cobalt metal (#225), open ledge with line direction [11-2] on the (111)-oriented surface, unreconstructed, one layer high, from the vicinal (243) surface with terraces 7.3 Å wide
functional: r2SCAN+rVV10 on rescaled PBEsol geometries
remark: this method missed its lab check
E_step per period along the step: 809 meV
step formation energy β per unit length: 188.6 meV/Å

ruthenium monoaluminide (#221), step edge parallel to [001] between (110) terraces, unreconstructed, one layer high, from the vicinal (320) surface with terraces 10.5 Å wide, lowest-energy edge termination in PBEsol at midway chemical potentials, whose least coordinated atom is Al with 8 neighbours, with 0.5 more Al atoms per period than the crystal and its terraces would have
functional: DFT-PBEsol
remark: the same calculation in r2SCAN+rVV10 missed its lab check; the unreconstructed terrace may be unstable against steps
step formation energy per period in the Ru-rich limit (μ_Ru of pure Ru): -5 meV

TiN (Fm-3m), B step (close-packed, with a triangular microfacet) on the Ti-ended (111) surface, unreconstructed, one layer high, from the vicinal (553) surface with terraces 11.2 Å wide, second lowest-energy edge termination in PBEsol at midway chemical potentials, whose least coordinated atom is Ti with 2 neighbours, with 0.33 fewer N atoms per period than the crystal and its terraces would have
functional: LDA on rescaled PBEsol geometries
remark: the same calculation in r2SCAN+rVV10 missed its lab check; the unreconstructed terrace may be unstable against steps
step formation energy per period at chemical potentials midway between the elemental limits: 942 meV
ledge energy per unit length at the centre of the chemical potential window set by the pure elements: 318.5 meV/Å
step formation energy per period in the Ti-rich limit (μ_Ti of pure Ti): 216 meV
step formation energy per period in the N-rich limit (μ_N of pure N): 1668 meV

nickel disilicide, open ledge with line direction [11-2] on the (111)-oriented surface, fluorite structure, unreconstructed, terrace ending in a whole Si-Ni-Si layer, one layer high, from the vicinal (597) surface with terraces 13.3 Å wide, second lowest-energy edge termination in PBEsol at midway chemical potentials, whose least coordinated atom is Si with 5 neighbours, with 1 more Si atom per period than the crystal and its terraces would have
functional: LDA on rescaled PBEsol geometries
remark: the same calculation in r2SCAN+rVV10 missed its lab check
step formation energy per period at chemical potentials midway between the elemental limits: 1214 meV
ledge energy per unit length at the centre of the chemical potential window set by the pure elements: 184.9 meV/Å
step formation energy per period in the Ni-rich limit (μ_Ni of pure Ni): 1559 meV
step formation energy per period in the Si-rich limit (μ_Si of pure Si): 869 meV

tungsten silicide, step edge parallel to [001] between (110) terraces, C11b structure, unreconstructed, one layer high, from the vicinal (320) surface with terraces 11.3 Å wide
functional: RPBE on rescaled PBEsol geometries
remark: the same calculation in r2SCAN+rVV10 missed its lab check
E_step per period along the step: 847 meV
step formation energy β per unit length: 107.4 meV/Å